Calculated properties

compound	symmetry	system	functional	remark	result
Zn2SnGeN4	Pmn21	-	AM05	doubtful: it includes the strain energy of another functional's geometry	energy of formation -0.22 eV per atom
SnGe2Si13	Cm	neutral Si vacancy defect (site 6 of 9), 32-atom supercell, referenced to the pure elements	DFT-HSE06	doubtful: it includes the strain energy of another functional's geometry	defect formation energy 2.23 eV
sinoite (disilicon dinitride oxide)	-	Pd at the Si position, substituted fraction x = 1/24	DFT-PBEsol	doubtful: the cell isn't fully relaxed	substitution energy 9.03 eV
Ti3VAl2N2	P3m1	-	DFT-PBEsol	-	lowest optical phonon at the zone centre (negative if imaginary) 105.9 cm⁻¹
Mg2Pb3S5	C2/m	Bi substituting for Pb (site 1 of 2), 1 in 12	PBEsol+D3(BJ)	doubtful	net spin moment of the cell 0.363 μB; largest spin moment on one atom 0.043 μB
Hf3Ni4Ge2Si2	C2/m	In at the Si position, substituted fraction x = 1/6	DFT-PBEsol	-	substitution energy 2.30 eV
Zr2RuPt3Si4	P-4m2	neutral Ru on the Pt site (4-fold site), periodic cell with 30 atoms	SOGGA11	-	density of states within about 0.4 eV of the Fermi level 0.490 states/eV per atom
HfSnO4	-	(001)-cut slab, thickness t ≈ 10 Å (ordered-cell indices), Se substitution at the outermost O sites	DFT-r2SCAN	-	electron affinity 6.20 eV
Sc2SbSe	Pmmn	-	DFT-PBEsol	-	energy of formation -1.32 eV per atom
Ta2PdSe6	C2/m	S at the Se position (site 2 of 3), substituted fraction x = 1/18	r2SCAN+rVV10	doubtful: it includes the strain energy of another functional's geometry	substitution energy -0.42 eV
PtNi3Al4	I4/mmm	neutral Al on the Pt site, periodic cell with 32 atoms	rev-vdW-DF2	-	density of states within about 0.4 eV of the Fermi level 0.368 states/eV per atom
V3Co	Pm-3n	Ir at the vanadium position, substituted fraction x = 1/24	DFT-r2SCAN	-	density of states within about 0.4 eV of the Fermi level 1.010 states/eV per atom